Computed values

Compound & Symmetry & Case & Theory & Result \\
\hline
SnCo$_{2}$Zr$_{2}$ & #65 & - & DFT-PBEsol & bulk modulus 132 GPa \\
Zn$_{3}$AgAu$_{4}$Sr$_{2}$ & #21 & Ni-for-Zn substitution (5-fold site), sublattice concentration 1/9 & SevenNet-l3i5 (machine-learned potential) & substitution energy 0.81 eV \\
Zn6S5Te & C2 & (100) surface, 11.6 Å film & hybrid DFT (HSE06) & mean distance to the nearest neighbour 2.334 Å; distance between the film's outermost nuclei 10.04 Å; shortest distance between two atoms 2.276 Å \\
Ga$_{3}$Nb$_{4}$Ta & #15 & neutral Nb vacancy, calculated in a cell of 32 atoms & hybrid DFT (HSE06) & density of states within about 0.4 eV of the Fermi level 0.461 states/eV per atom \\